Compound; Space group; Theory; Electronic density of states near the Fermi level (within about 0.2 eV) [states/eV per atom]; Mean Fermi velocity ⟨vF⟩ [10⁵ m/s]
W2SiGe; P2/m, #10; optB88-vdW; 0.660; 6.633